| crystal | symmetry | system | theory | remark | result |
|---|---|---|---|---|---|
| CuSrTe₂ | Cmcm | - | WC | - | theoretical energy gap 0.00 eV |
| W₂NiCoP₄ | P-3m1 | at 4.5 GPa | GGA-PBEsol | - | V/N 12.8 Å3/atom |
| Zn2MoO4 | C2/c | - | HSE06 hybrid DFT | doubtful: the cell may not be fully relaxed | theoretical minimum vertical band gap 1.119 eV |
| Si₂SO₃ | Cc | P1 order with 54% unlike pairs | vdW-DF3-opt1 | doubtful: it includes the strain energy of another functional's geometry | total energy with respect to the C2 configuration with 54% unlike-atom pairs -10.20 meV per atom |